[HSE06 + spin-orbit coupling] ZnTe in F-43m, holes: Seebeck coefficient at 900 K (doping 1e+18 per cm³) = 604 μV/K, Seebeck coefficient at 900 K (doping 1e+19 per cm³) = 406 μV/K, Seebeck coefficient at 900 K (doping 1e+20 per cm³) = 218 μV/K, Seebeck coefficient at 900 K (doping 1e+21 per cm³) = 83 μV/K
[r2SCAN+U and HSE06] Sr4GaMoO8 in Cmmm (remark: has imaginary modes): electronic permittivity = 4.02, refractive index = 2.01, birefringence = 0.023, reflectance below the gap = 0.112, electronic polarisability = 23.1 Å³ per formula unit, highest polar longitudinal frequency = 765 cm-1
[r²SCAN] Na (sodium) in #229: mean on site force constant (Na) = 12 N/m
[r²SCAN] Rb4ThO4 in #12, at 300 kelvin: lattice thermal conductivity = 2.5 W/(m K), isotopically pure lattice thermal conductivity = 2.5 W/(m K), lattice thermal conductivity in 100 nm grains = 1.9 W/(m K), lattice thermal diffusivity = 1.5 mm²/s, isochoric heat capacity = 1.65 MJ/(m³ K), heat capacity weighted anharmonic linewidth percent of frequency = 3.6
[r²SCAN] Cs2BeF4 (cesium tetrafluoroberyllate) in #62: rms displacement along one axis at 0 K (Cs) = 0.047 Å, rms displacement along one axis at 0 K (Be) = 0.066 Å, rms displacement along one axis at 0 K (F) = 0.076 Å
[HSE06 + spin-orbit coupling] KSb4F13 in I4/m, electrons: Seebeck coefficient at 300 K (doping 1e+18 per cm³) = -615 μV/K, Seebeck coefficient at 300 K (doping 1e+19 per cm³) = -418 μV/K, Seebeck coefficient at 300 K (doping 1e+20 per cm³) = -228 μV/K, Seebeck coefficient at 300 K (doping 1e+21 per cm³) = -76 μV/K
[r²SCAN] perovskite lanthanum rhodate, at 300 kelvin: cubic forces at classical thermal displacements percent of harmonic = 17, four phonon percent of heat carrying phonons scattering = 6, tunnelling percent of conductivity = 6
[r²SCAN] CdZn4O5 in #119 (remark: signs depend on the cell's orientation): ions' part of the Pockels coefficient (r13) = 0.89 pm/V, ions' part of the Pockels coefficient (r51) = 1.57 pm/V
[HSE06 + spin-orbit coupling] β-barium metaphosphate, electrons in the conduction band: Seebeck coefficient at 600 K (doping 1e+18 per cm³) = -489 μV/K, Seebeck coefficient at 600 K (doping 1e+19 per cm³) = -294 μV/K, Seebeck coefficient at 600 K (doping 1e+20 per cm³) = -122 μV/K
[HSE06 + spin-orbit coupling] MgHg2CdSe4 in #121, hole transport: Seebeck coefficient at 900 K (doping 1e+18 per cm³) = 666 μV/K, Seebeck coefficient at 900 K (doping 1e+19 per cm³) = 483 μV/K, Seebeck coefficient at 900 K (doping 1e+20 per cm³) = 290 μV/K, Seebeck coefficient at 900 K (doping 1e+21 per cm³) = 131 μV/K
[r2SCAN + spin-orbit coupling] Be2SeS in I-42d, holes: Seebeck coefficient at 300 K (doping 1e+18 per cm³) = 511 μV/K, Seebeck coefficient at 300 K (doping 1e+19 per cm³) = 319 μV/K, Seebeck coefficient at 300 K (doping 1e+20 per cm³) = 154 μV/K, Seebeck coefficient at 300 K (doping 1e+21 per cm³) = 56 μV/K
[r2SCAN+U] ZnNiAlO4 in C2/c, at 300 K: frequency below which heat is carried in 100 nm grains (50%) = 115 cm-1, frequency below which heat is carried in 100 nm grains (90%) = 304 cm-1